Calculated properties

We ran r2SCAN meta-GGA on Zn$_{6}$NiCo (#139) and found that its total magnetic moment per atom is 0.00 μB per atom.
When Pt$_{2}$Ni$_{5}$V (#55) is calculated with r2SCAN meta-GGA, the total magnetic moment per atom is 0.29 μB per atom.